Computed values

[HISS] A-type La2O3, Ni_La, net spin 5 μB at charge +2 and 4 μB at charge +1 (remark: the same atoms are lower as another defect; the spin is unsure; such values missed their lab check): full width at half maximum of the emission band at 0 K for electron capture at charge +2 = 0.48 eV
[LAK on r2SCAN geometries] amorphous In-Ga-Zn-O (In:Ga:Zn = 2:1:3), O atom (of a hydroxyl; neighbours Ga at 2.00 Å (which has 5 O), Zn at 2.04 Å (4 O), In at 2.35 Å (6 O); H at 0.974 Å; 0.97 Å from the defect) at interstitial H (charge +1; as a hydroxyl; nearest metals Ga at 2.4 Å, In at 2.5 Å, Zn at 2.6 Å, Zn at 2.7 Å and In at 3.2 Å) (remark: such values missed their lab check; a learned potential made the glass; includes a lasting rearrangement of the glass): ¹⁷O quadrupolar coupling constant C_Q = -5.85 MHz, asymmetry η_Q of the quadrupole coupling tensor = 0.24
[r2SCAN+rVV10] Cl/Si0.5Ge0.5(100)-p(2×2) (buckled dimers) at 9.8 Cl nm⁻², from the clean surface, 1.23 nm² cell (remark: a rebuilt layer, which a real surface needn't reach; one random arrangement of the alloy): ⟨q_Bader⟩ before modification, surface Si sites taking up 1 added Cl = 0.06 e, avg. Bader partial charge, surface Si carrying 1 added Cl, after modification = 0.78 e, ⟨d⟩ before modification (intact back bonds to Ge and Si, surface Si receiving 1 added Cl) = 2.370 Å, avg. length of intact Si–Ge/Si–Si back bonds, after modification, surface Si with 1 added Cl = 2.415 Å
[HSE06 ΔSCF on r2SCAN geometries] alpha-Al2O3, Ge_Al-La_Al, charge -1, atom: O with 2 Al at 1.79 to 1.90 Å, 1 La at 2.13 Å and 1 Ge at 2.20 Å, 2.1 Å from the defect (remark: such values missed their lab check): change in oxygen 1s binding energy from its perfect-crystal value = -1.63 eV
[r2SCAN meta-GGA] V_O in amorphous In-Ga-Zn-O (In:Ga:Zn = 3:1:1 at. ratio) (remark: a learned potential made the glass; not checked against measurements): standard deviation across samples of the long-range diffusion barrier starting from the lowest-energy site, charge +2 = 0.26 eV
[r2SCAN with HSE06 band edges] Zn4SeS3 in P-43m, Pb on Zn's site, an ordered alloy: no-phonon line energy for electron trapping by the defect in charge state +1 = 2.02 eV, reorganization energy for electron capture by the q = +1 defect = 0.37 eV, mean phonon energy E_ph for capture of an electron by the +1 charge state = 31 meV, lower-bound estimate of the Huang–Rhys parameter S for electron trapping in charge state +1 = 11.9, configuration-coordinate crossing-point barrier for electron capture by the +1 charge state = 1.82 eV, full width at half maximum of the emission band at room temperature for electron capture at charge +1 = 0.35 eV
[harmonic transition-state theory on r2SCAN+rVV10//rev-vdW-DF2] elementary step HCOOH* → COOH* + H* on CH2CHCH2-covered Ru(0001) with 2.9 preadsorbed CH2CHCH2 per nm², 1.02 nm² cell (remark: the same calculation in rev-vdW-DF2 missed its lab check on clean surfaces' barriers): log10(k_1/s⁻¹), forward step, T = 200 °C = 12.4, log10(k_1/s⁻¹), forward step, T = 300 °C = 12.5, log10(k_1/s⁻¹), forward step, T = 400 °C = 12.5, log10 of the backward rate constant in site⁻¹ s⁻¹ at 300 °C and unit coverages = 3.4
[HSE06 hybrid DFT] polar Pca2₁ phase of ZrO2 with 6.25 cat.% Ca and 6.25 cat.% Mo, stress-free, one quasi-random Zr28Ca2Mo2O64 cell (remark: not checked against measurements): calculated VBM–CBM gap (counting any defect levels) = 3.53 eV
[HSE06 ΔSCF] bilayer of a-Al2O3 on top of a-InGa3Zn2O8, O atom (bonded to 2 Ga at 1.82 to 2.10 Å, 1 Zn at 2.01 Å and 1 In at 2.24 Å; 4.6 Å from the defect's centre; 4.6 Å into the amorphous InGa3Zn2O8 from the interface) at an O vacancy (charge +2; 6.5 Å into the amorphous InGa3Zn2O8 from the interface) in a stack (remark: atoms' shifts narrowly missed their lab check; one small model of the interface; includes a wider rearrangement of the stack; atoms move off their sites): O 1s binding energy shift relative to the average inside the defect-free amorphous InGa3Zn2O8 = 0.44 eV
[r2SCAN+rVV10//rev-vdW-DF2] O loss from WOF* to give WF* and O* on the Si-terminated (112) facet of tetragonal-phase WSi2 already carrying 9.6 F adatoms per nm², 1.24 nm² cell (remark: the same calculation in rev-vdW-DF2 missed its lab check on clean surfaces' barriers; the surface itself rearranges; the layer rearranges into a higher form than its reference, and a lower one may exist; the barrier may be too high, as the path starts above the reactants' lowest state; may include a further rebuilding of the surface): barrier height from the adsorbed reactant to the transition state = 1.65 eV
[DD-r2SCAN] bixbyite In2O3 in Ia-3, Mo_In-N_O, in its lowest form at each charge (remark: the supercell may bias an open shell's anisotropy; not checked against measurements): (dE_f/dε_∥)_min over orientations, (001) biaxial strain, tension positive, q = +1, E_F = E_VBM = 15 meV/%, maximum dE_f/dε over defect orientations for biaxial tensile strain in the (001) plane, q = +1, E_F at the VBM = 53 meV/%, rate of change of the formation energy with uniaxial-stress tensile strain along [110], q = +1, Fermi energy at the valence band edge, lowest value over orientations = -2 meV/%, maximum strain derivative of the defect formation energy over orientations, uniaxial tension along [110], charge state +1, Fermi level at the VBM = 26 meV/%
[r2SCAN meta-GGA] amorphous In-Ga-Zn-O (In:Ga:Zn = 4:1:1), In atom (with a share of the trapped electrons; neighbours O at 2.18, 2.21, 2.21, 2.25 and 2.36 Å; nearest metal In at 2.89 Å; 3.93 Å from the defect) at interstitial H (charge -1; as a hydroxyl; nearest metals In at 2.6 Å, In at 2.7 Å, In at 2.8 Å, Zn at 3.2 Å and In at 3.2 Å) (remark: a learned potential made the glass; it may ionize in a larger cell; metals trap two of the electrons, and in HSE06 such forms are almost never as stable as charge +1): increase in s-electron count within the atomic sphere relative to the same atom without the defect = 0.09
[r2SCAN ΔSCF] h-BN in P63/mmc, C_B, at the measured lattice, charge -1, atom: B with 3 N at 1.43 to 1.46 Å, 2.5 Å from the defect (remark: such values missed their lab check, which had only other elements): change in boron 1s binding energy from its perfect-crystal value = -1.78 eV, B 1s BE shift due to initial-state effects, relative to the perfect lattice = -1.12 eV, final-state relaxation contribution to the B 1s BE shift from the perfect-lattice value = -0.66 eV
[DD-RSH-CAM] HfZrO4 in P-1, Co_Hf, an ordered alloy (remark: a further charge may be stable; this method missed its lab check): highest stable defect charge state = 2 e, q_min (lowest stable charge state) = -2 e
[optB88-vdW on rev-vdW-DF2 geometries] clean aluminum (111) surface, ordered monolayer of the alkyne C8H6 (R-C≡CH → RCC* + ½ H2, R = phenyl), 4.15 molecules per nm², 2 per cell (remark: this kind of calculation missed its lab check; such changes were mostly too negative; noisy by about 0.05 eV; a thicker slab binds a little more weakly): ΔWF upon coating = -0.78 eV
[r2SCAN-D4/SMD//B3LYP-D4] Ga-O bond-breaking reaction in aqueous etching of Ga silicate by the F⁻ ion (cluster model Ga(OH)2(H2O)-OSi(OH)3), 3 further explicit waters, etchant at 1 mol/L, a path on which the metal first binds the new group (remark: this method missed its lab check; the change with temperature is unreliable; the metal has fewer neighbors than in many solids, so may react far more easily than its film; the metal may hold too few waters; ωB97M-V's barriers on metals are below measured ones; forms with a further bridge, which can be much lower, were left out): base-10 logarithm of the per-bond Eyring rate in s⁻¹ at 80 °C and an etchant concentration of 1 mol L⁻¹ = 7.0
[LAK on r2SCAN geometries] amorphous In-Ga-Zn oxide (In:Ga:Zn = 1:3:6), O atom (bonded to 1 Ga and 2 Zn; to 1 Ga and 3 Zn without the defect; 3.00 Å from the defect) at interstitial H (charge -1; as a hydroxyl; nearest metals Zn at 2.2 Å, Zn at 2.4 Å, Ga at 2.4 Å, Zn at 2.7 Å and Zn at 2.8 Å) (remark: such values missed their lab check; a learned potential made the glass; metals trap two of the electrons, and in HSE06 such forms are almost never as stable as charge +1; includes a lasting rearrangement of the glass): ¹⁷O quadrupolar coupling constant C_Q = 4.29 MHz
[ωB97M-V/SMD//B3LYP-D4] acidic hydrolysis of the Si-Si bond of SiF3-SiH3 (Si cluster model) by H3O⁺(aq), 3 further explicit waters, etchant at 1 mol/L, associative path (remark: this method missed its lab check; probably too high, as the hydronium must stay beside the bond): gas-phase ΔE_el part of the activation Gibbs energy at 25 °C = 273.7 kJ/mol, implicit-solvent correction to the activation free energy at 25 °C = -173.0 kJ/mol, ΔZPE term of the free-energy barrier ΔG‡ at 25 °C = 9.6 kJ/mol, thermal enthalpy correction to ΔG‡ (excluding ZPE) at 25 °C = -6.2 kJ/mol, −TΔ‡S (25 °C) = 65.7 kJ/mol
[HISS] an N vacancy near the interface of SiO2 on the polar faces of Al0.25Ga0.75N, 3.9 Å into the Al0.25Ga0.75N from interface 1, the metal face, (0001), of Al0.25Ga0.75N against SiO2, at a site bonded to 2 Al + 2 Ga (remark: one site in one model; includes a wider rearrangement of the stack; the same calculation in HSE06 missed its lab check): Fermi level position above the Al0.25Ga0.75N VBM where the stable charge state changes between +1 and 0 = 3.78 eV, Fermi level position above the Al0.25Ga0.75N VBM where the stable charge state changes between 0 and -1 = 3.83 eV
[LAK ΔSCF on r2SCAN geometries] amorphous HfO2 between Ti3AlC(001) electrodes, O atom (bonded to 1 Ti at 2.00 Å and 2 Hf at 2.00 to 2.04 Å; 4.1 Å from the defect's centre; 2.0 Å into the amorphous HfO2 from the electrode's outer plane) at a C vacancy (2.0 Å into the electrode from the electrode's outer plane) in a stack (remark: atoms' shifts narrowly missed their lab check; one small model of the interface; the stack's own moments are left out): O 1s core-level shift relative to the same atom in the defect-free structure = -0.05 eV
[r2SCAN meta-GGA] TiO2 in I41/amd, (001) surface, anatase structure, 19.2 Å slab, relaxed in the 1×1 cell, cut between atomic planes 1.58 Å apart, with O outermost on both sides, for the outermost O atom: outward relaxation relative to the bulk-terminated position = 0.09 Å, lateral displacement relative to the bulk-terminated position = 0.19 Å, Bader effective charge Q = -1.09 e, d_min(O-Ti) = 1.737 Å
[RPBE//rev-vdW-DF2] reaction 5 Ti(CH3)2Cp2(g) + 6 Si2Cl6(g) + 20 H2(g) → Ti5Si3(s) + 9 SiCl4(g) + 30 C2H4(g) (remark: this method missed its lab check, putting depositions too far uphill): reaction energy (electronic) = -0.58 eV, Gibbs free energy change at 200 °C for gaseous reactants and products each at 1 bar = -7.31 eV, Gibbs free energy change at 300 °C for gaseous reactants and products each at 1 bar = -9.13 eV, Gibbs free energy change at 400 °C for gaseous reactants and products each at 1 bar = -10.84 eV
[CCSD(T)//ωB97X-D3(BJ)] gas-phase formation of Zr(OH)2F2 and HF from Zr(OH)F3 and H2O by protonolysis (remark: the same calculation in ωB97M-V missed its lab check on activation energies; the saddle lies below the separated products; its basis overbinds saddles with such heavy atoms, so the barrier is probably too low): ΔH‡ (298 K, singlet path, vs. separated reactants) = 5.5 kJ/mol
[r2SCAN on r2SCAN+rVV10 geometries] pristine (10-10)-oriented slab of wurtzite-phase ZnO, Cl atom (in Cl3Si; bonded to Si; Cl-Si 2.07 Å; one of 2 alike) of the adsorbed product of the step Si2Cl6 → SiCl3* + SiCl3* (SiCl3 = trichlorosilyl), coverage 0.75 per nm² (remark: the product may have lower forms): ground-state partial charge on Cl from Bader analysis = -0.74 e, Bader charge on Cl in the core-hole state, including the charge of the hole = 0.00 e, Bader electrons gained by the adsorbate upon core-hole creation (overestimates the charge transfer) = 0.25
[HSE06 on r2SCAN+rVV10 geometries] polar orthorhombic (Pca21) ZrO2 with Ge on 3.12% of the cation sites and Ce on 3.12% of the cation sites, stress-free, one quasi-random Zr30GeCeO64 cell, uniform polarization reversal with oxygen crossing the cation planes, through Pbcm: calculated VBM–CBM gap (at the transition state) = 4.00 eV
[DFT (PBEsol)] α-cristobalite SiO2(101) with 4.9 single silanols per nm², band of the antisymmetric Hf-Cl stretch of Cl bonded to Hf (one mode per cell) at the reacting site before the step O-HfCl3* + iPrOH → O-HfCl2(OiPr)* + HCl (earlier: HfCl4 binds at O-H and loses Cl as HCl), 1.6 nm² cell (remark: such values missed their lab check in r2SCAN+rVV10; less sure, as it couples to atoms that were held): harmonic frequency = 348 1/cm
[ωB97X-D3(BJ)] the transition state of the gas-phase oxidative addition Ir(CH2CHCH2)(CO)2 + CH3CH2I → Ir(CH2CHCH2)(C2H5)I(CO)2, singlet path: breaking carbon–iodine bond distance = 2.57 Å, breaking-bond C-I MBO = 0.63, Ir-C distance (forming bond) = 2.71 Å, Mayer's bond order for the nascent iridium-carbon bond = 0.29, Ir-I distance (forming bond) = 2.78 Å, Mayer's bond order for the nascent iridium-iodine bond = 0.43
[r2SCAN meta-GGA] amorphous Ga-Zn oxide (Ga:Zn = 1:5), O atom (bonded to 1 Ga and 2 Zn; 3.54 Å from the defect) at interstitial H (charge -1; as a hydroxyl; nearest metals Zn at 2.5 Å, Zn at 2.5 Å, Zn at 2.6 Å, Zn at 2.6 Å and Zn at 2.9 Å) (remark: such values missed their lab check; a learned potential made the glass; it may ionize in a larger cell; metals trap two of the electrons, and in HSE06 such forms are almost never as stable as charge +1; includes a lasting rearrangement of the glass): ¹⁷O quadrupolar coupling constant C_Q = 5.42 MHz, asymmetry η_Q of the quadrupole coupling tensor = 0.62
[ωB97X-D3(BJ)] gaseous Sn(GeH2CH3)(CH3)3: dipole moment = 0.76 D
[DFT (PBEsol)] diffusion of carbon along the Σ3 (111)[1-10] symmetrical tilt grain boundary in body-centered cubic molybdenum (remark: the same calculation in r2SCAN missed its lab check): energy of C in the substitutional position above its ground-state configuration there = 1.17 eV, ΔE(C_i) relative to the most stable C state there = 0.00 eV
[optB88-vdW//rev-vdW-DF2] surface reaction MoCl5* + SiCl3* → MoCl4* + SiCl4* on an Si-terminated (10-11) slab of hexagonal MoSi2 (remark: the same calculation in rev-vdW-DF2 missed its lab check; the surface itself rearranges; further bonds break past the saddle): barrier height from the separately adsorbed reactants = 0.93 eV
[r2SCAN on HSE06 geometries] GaN, K_Ga, charge 0, spin 1, about Cs symmetry, nucleus: N with 3 Ga at 1.94 to 1.96 Å and 1 K at 2.35 Å, with the most spin, mean of 2 alike (remark: in a test radical the isotropic part was over 25% off the all-electron value): isotropic ¹⁴N hfcc = 27.1 MHz, nitrogen-14 anisotropic hyperfine parameter (A∥ − a)/2 = 18.7 MHz